Computed values

1. PtCoGeSi (space group Pm): PBEsol lattice constant a 5.324 Å, lattice constant b 3.430 Å, lattice constant c 6.010 Å, density 10.73 g/cm³, mean distance to the nearest neighbour 2.329 Å, β of the conventional cell 90.36 °
2. YSc2In2N5 (space group R-3m), (0001) in-plane biaxial strain of +0.8%: PBEsol strain normal to the (0001) plane -0.430 %